DFT results

TiSi2 (#70), freestanding 3.1 nm thick membrane with (111) surface orientation, made, a < b < c, 50 atomic layers, both surfaces Si-terminated and cut 0.28 Å above the next Si layer, T = 300 K, transport along [1-10], projected onto atomic spheres
functional: DFT (r2SCAN)
remark: partly reconstructed from the ideal cut
fraction of the ballistic conductance carried by layer 1 from the top (Si): 1.2 %
fraction of the ballistic conductance carried by layer 2 from the top (Si): 1.5 %
fraction of the ballistic conductance carried by layer 3 from the top (Si): 1.1 %
fraction of the ballistic conductance carried by layer 4 from the top (Ti): 6.5 %
fraction of the ballistic conductance carried by layer 5 from the top (Ti): 6.1 %
fraction of the ballistic conductance carried by layer 6 from the top (Si): 0.6 %

CoAl (#221), freestanding 1.87 nm thick membrane with (111) surface orientation, made, thickness 23 atomic layers, two Al-terminated surfaces, T = 300 K, I ∥ [10-1], resolved by atomic-sphere weights
functional: DFT-PBEsol
fraction of the ballistic conductance carried by layer 11 from the top (Al): 0.2 %

NbP (#109), freestanding 1.09 nm thick membrane with (112) surface orientation, made, [1-10] transport at 300 K, asymmetrically terminated film of 10 atomic planes, Nb-terminated top side decorated with ordered N adatoms at an areal density of 3.4 nm⁻², using atomic-sphere projection weights
functional: DFT (r2SCAN)
remark: magnetic here, unlike the bulk, perhaps spuriously; functionals differ widely on its moments
ballistic conductance projected onto the N adsorbate, normalized to the total: 1.1 %
fraction of the ballistic conductance carried by layer 1 from the top (Nb): 23.3 %
fraction of the ballistic conductance carried by layer 2 from the top (P): 1.6 %
fraction of the ballistic conductance carried by layer 3 from the top (Nb): 12.7 %
fraction of the ballistic conductance carried by layer 4 from the top (P): 0.9 %
fraction of the ballistic conductance carried by layer 5 from the top (Nb): 10.8 %

HfN (#225), isolated [100] wire in vacuum, 1.02 nm in diameter,, 32 atoms/cell, cell formula Hf16N16, 300 K, I ∥ wire axis, site-projected within atomic spheres
functional: DFT (r2SCAN)
fraction of the ballistic conductance carried by undercoordinated atoms: 71.0 %

Al3Hf (#139), freestanding 2.88 nm thick membrane with (001) surface orientation, made, D0₂₂ structure, 13 atomic layers, Al-terminated on both faces, 300 K, current along [010], projected on atomic spheres
functional: DFT (r2SCAN)
fraction of the ballistic conductance carried by layer 1 from the top (Al): 4.8 %
relative contribution of atomic layer 2 from the top (aluminum and hafnium) to the ballistic conductance: 13.1 %
fraction of the ballistic conductance carried by layer 3 from the top (Al): 2.2 %
relative contribution of atomic layer 4 from the top (aluminum and hafnium) to the ballistic conductance: 13.1 %
fraction of the ballistic conductance carried by layer 5 from the top (Al): 2.5 %
relative contribution of atomic layer 6 from the top (aluminum and hafnium) to the ballistic conductance: 13.1 %

Cu3Al (#59), freestanding 1.16 nm thick membrane with (010) surface orientation, made, with the a axis shorter than b, 9 atomic layers, both faces Al/Cu-terminated, 300 K, current along [100], by projection on atomic spheres
functional: DFT (r2SCAN)
relative contribution of atomic layer 1 from the top (aluminum and copper) to the ballistic conductance: 9.3 %
fraction of the ballistic conductance carried by layer 2 from the top (Cu): 13.6 %
relative contribution of atomic layer 3 from the top (aluminum and copper) to the ballistic conductance: 8.8 %
fraction of the ballistic conductance carried by layer 4 from the top (Cu): 13.9 %
relative contribution of atomic layer 5 from the top (aluminum and copper) to the ballistic conductance: 9.1 %

HfSi2 (Cmcm), free-standing 3.89 nm thick (010) film, 26 atomic layers, both faces Si-terminated and cut 2.10 Å above the next Hf layer, 300 K, current along [001], by projection on atomic spheres
functional: DFT (r2SCAN)
fraction of the ballistic conductance carried by layer 13 from the top (Si): 1.1 %

IrSi (#62), freestanding 1.25 nm thick membrane with (101) surface orientation, made, 18 atomic planes, both surfaces ending in Ir 0.21 Å above the adjacent Si plane as cut, current in the [010] direction at 300 K, from atomic-sphere projections
functional: DFT (r2SCAN)
remark: magnetic here, unlike the bulk, perhaps spuriously; functionals differ widely on its moments
fraction of the ballistic conductance carried by layer 7 from the top (Ir): 15.0 %
fraction of the ballistic conductance carried by layer 8 from the top (Si): 0.8 %
fraction of the ballistic conductance carried by layer 9 from the top (Si): 0.7 %

IrAl (#221), isolated [111] wire in vacuum, 2 nm in diameter,, 122 atoms/cell, cell formula Al61Ir61, 300 K, I ∥ wire axis, site-projected within atomic spheres
functional: DFT (r2SCAN)
fraction of the ballistic conductance carried by undercoordinated atoms: 60.0 %

Al3Ti (I4/mmm), free-standing 2.88 nm thick (101) film, D022 structure, 33 atomic layers, both faces Al-terminated and cut 0.87 Å above the next Al layer, 300 K, current along [010], by projection on atomic spheres
functional: DFT (r2SCAN)
fraction of the ballistic conductance carried by layer 7 from the top (Ti): 10.0 %
fraction of the ballistic conductance carried by layer 8 from the top (Al): 0.6 %
fraction of the ballistic conductance carried by layer 9 from the top (Al): 0.6 %
fraction of the ballistic conductance carried by layer 10 from the top (Al): 0.5 %
fraction of the ballistic conductance carried by layer 11 from the top (Ti): 10.4 %
fraction of the ballistic conductance carried by layer 12 from the top (Al): 0.6 %

MoSi2 (#139), freestanding 2.94 nm thick membrane with (110) surface orientation, made, 13 layers of atoms, upper face decorated with ordered nitrogen adatoms (5.6 nm⁻²), J ∥ [1-1-1], T = 300 K, decomposed by projected weight in spheres around the atoms
functional: DFT (r2SCAN)
relative contribution of atomic layer 6 from the top (molybdenum and silicon) to the ballistic conductance: 4.2 %
relative contribution of atomic layer 7 from the top (molybdenum and silicon) to the ballistic conductance: 4.4 %
relative contribution of atomic layer 8 from the top (molybdenum and silicon) to the ballistic conductance: 4.4 %
relative contribution of atomic layer 9 from the top (molybdenum and silicon) to the ballistic conductance: 4.8 %
relative contribution of atomic layer 10 from the top (molybdenum and silicon) to the ballistic conductance: 5.1 %
relative contribution of atomic layer 11 from the top (molybdenum and silicon) to the ballistic conductance: 5.5 %

Pt2Al3 (#164), freestanding 3.11 nm thick membrane with (0001) surface orientation, made, 30 atomic planes, both surfaces ending in Al 0.97 Å above the adjacent Pt plane as cut, current in the [11-20] direction at 300 K, from atomic-sphere projections
functional: DFT (r2SCAN)
fraction of the ballistic conductance carried by layer 13 from the top (Al): 1.1 %
fraction of the ballistic conductance carried by layer 14 from the top (Pt): 7.0 %
fraction of the ballistic conductance carried by layer 15 from the top (Al): 1.0 %